Simulation summary

r²SCAN predicts that Rb₂HgZn₂GeTe₆ [C2/c, #15] has a shear modulus μ of 9 GPa and a modulus of elasticity of 23 GPa.

r²SCAN predicts that BaRu₂O₈ [Fddd, #70] has a shear modulus μ of 12 GPa and a modulus of elasticity of 33 GPa.

r2SCAN+U predicts that CaMn(CO₃)₂ [P-3, #147] has a shear modulus μ of 26 GPa and a modulus of elasticity of 64 GPa.

r2SCAN+U predicts that Tl₂PbVO₄ [P2₁/m, #11] has a shear modulus μ of 11 GPa and a modulus of elasticity of 29 GPa.